| compound | symmetry | case | functional | ionization potential (IP) [eV] |
|---|---|---|---|---|
| InSiTe3 | P-31m | sheet, 1 layer thick | r²SCAN+D4 | 5.47 |
| Lu2TlF7 | Cmmm | (100) surface, 10.3 Å film | r2SCAN meta-GGA | 8.06 |
| Na2ZrCl6 | R-3 | sheet, 1 layer | rVV10 | 8.27 |
| Ag2GaBS4 | I-4 | (100) surface plane, 13.7 Å thin film | HSE06 hybrid DFT | 6.32 |